{"compound": "Sn2ZrO6", "space_group": "P-31m", "method": "HSE06", "magnetic moment [Bohr magnetons per atom]": 0.00}
{"compound": "half-Heusler MgLiSb", "space_group": "F-43m", "method": "r2SCAN+rVV10", "magnetic moment [Bohr magnetons per atom]": 0.00}
{"compound": "Ga18O18(AsO4)5(PO4)", "space_group": "P1", "method": "r2SCANh", "magnetic moment [Bohr magnetons per atom]": 0.00}
{"compound": "SnCd15Mg8S24", "space_group": "P1", "method": "r2SCANh", "magnetic moment [Bohr magnetons per atom]": 0.00}
{"compound": "Sc2YS3", "space_group": "P-3m1", "method": "r²SCAN", "magnetic moment [Bohr magnetons per atom]": 0.00}
{"compound": "CdCuLaAs2", "space_group": "P3m1", "method": "r²SCAN", "magnetic moment [Bohr magnetons per atom]": 0.00}
{"compound": "Cu2Mg4La", "space_group": "P4_2/mnm", "method": "r²SCAN", "magnetic moment [Bohr magnetons per atom]": 0.00}
{"compound": "LaIr2Zn2", "space_group": "I4/mmm", "method": "r²SCAN", "magnetic moment [Bohr magnetons per atom]": 0.00}
{"compound": "In2Ag2GeSe6", "space_group": "Cc", "method": "HSE06", "magnetic moment [Bohr magnetons per atom]": 0.00}
{"compound": "Tl4Sb", "space_group": "P4/mcc", "method": "r2SCAN+rVV10", "magnetic moment [Bohr magnetons per atom]": 0.00}
{"compound": "Sm2Pt9Al3", "space_group": "C2/c", "method": "r²SCAN", "remark": "4f moments left out", "magnetic moment [Bohr magnetons per atom]": 0.00}
{"compound": "Pm2MgSe4", "space_group": "Fd-3m", "method": "r2SCAN+rVV10", "remark": "4f moments left out", "magnetic moment [Bohr magnetons per atom]": 0.00}